First-principles data

- AlMo2 (P-3m1, #164): WC density of states within about 0.4 eV of the Fermi level 0.515 states/eV per atom
- PdRaF6 (R-3m, #166): PBEsol (remark: doubtful) mean electron mass 1.77 electron masses
- GaCuRhTi (F-43m, #216), -1.2% (111) biaxial strain: r2SCAN+rVV10 density of states within about 0.2 eV of the Fermi level 0.741 states/eV per atom, mean Fermi velocity 3.046 10⁵ m/s, energy relative to the unstrained cell 3.889 meV/atom, mean in-plane stress, positive in tension -3.830 GPa
- ordered Na0.5Li0.5O (P-6m2, #187): BEEF-vdW mean electron mass 0.68 electron masses
- Lu2C3N6 (R32, #155): r2SCAN+SOC energy of formation -0.90 eV per atom
- RhRu7 (Fmm2, #42): LDA volume 13.1 Å³ per atom
- HgZnPd2Pt8 (I4/mmm, #139): PBEsol (remark: without LO-TO splitting) top optical phonon 214 cm⁻¹
- PdPt7Ge2 (Cm): r2SCAN+rVV10 (remark: doubtful) density of states within about 0.2 eV of the Fermi level 0.532 states/eV per atom
- GaNb (Cmmm, #65): r2SCAN+rVV10 volume 16.3 Å³ per atom
- pyrochlore Sc2Si2O7, biaxially strained by -3% in the (111) plane, cell otherwise fixed: r²SCAN lowest optical phonon at the zone centre (negative if imaginary) 75.55 cm⁻¹, mean electronic relative permittivity 4.070, long-wavelength refractive index (mean over directions) 2.017, birefringence (extraordinary less ordinary index) 0.004 [experiment: unstrained Sc2Si2O7 (thortveitite, C2/m): refractive index = 1.793 (single crystal, at 589 nm, middle principal value)]
- ThLi2Rb2O4 (C2/m, #12), biaxially strained by +2.25% in the (010) plane, cell otherwise fixed: DSH theoretical band gap 6.57 eV
- L12 TiPd3 (Pm-3m), +1.5% biaxial strain in the (111) plane, other dimensions held: PBEsol mean Fermi velocity 1.975 10⁵ m/s, energy relative to the unstrained cell 9.659 meV/atom, mean in-plane stress, positive in tension 6.824 GPa
- CaCs2H4 (I4/mmm, #139): r²SCAN lowest optical phonon at the zone centre (negative if imaginary) 49.44 cm⁻¹, mean electronic relative permittivity 3.022, long-wavelength refractive index (mean over directions) 1.738, birefringence (extraordinary less ordinary index) -0.014
- Ta2WVS8 (Pmm2): r2SCAN+D3(BJ) (remark: without LO-TO splitting) top optical phonon 412 cm⁻¹
- AlKRb2F6 (P-3m1, #164): SevenNet-l3i5 (machine-learned potential) (remark: without LO-TO splitting) top optical phonon 550 cm⁻¹
- TiO3 (R-3m, #166): r²SCAN energy of formation -1.83 eV per atom
- Pb5SSe2Te2 (R3m, #160): PET-MAD-S 1.6 (machine-learned potential) (remark: without LO-TO splitting) top optical phonon 207 cm⁻¹
- BaCa4Cd (P4/mmm): r²SCAN lattice constant a 3.966 Å, lattice constant c 15.66 Å, density 2.763 g/cm³, mean distance to the nearest neighbour 3.646 Å, mean distance from Cd to its 8 nearest neighbours 3.333 Å
- Zr2CSi (P63/mmc, #194): mBEEF volume 16.0 Å³ per atom
- Sc2HfCo3 (P4/mmm): HSE06 volume 16.4 Å³ per atom
- ZrCd6O8 (Fm-3m, #225): r²SCAN hole mass (harmonic mean over directions) 0.862 m_e
- InCuRhMg (Pmmm, #47): PBEsol lowest optical phonon at the zone centre (negative if imaginary) 72.06 cm⁻¹
- AlSr (I4/mmm, #139), constrained to the BaAl lattice: r2SCAN+rVV10 density of states within about 0.2 eV of the Fermi level 0.625 states/eV per atom
- Zr4BN3 (Pm-3m, #221): PBEsol (remark: without LO-TO splitting) top optical phonon 586 cm⁻¹